Computed values

| formula | space group | method | calculated min. direct gap [eV] |
|---|---|---|---|
| Bi2Sn2Te5 | P-3m1 | HSE06 hybrid DFT | 0.81 |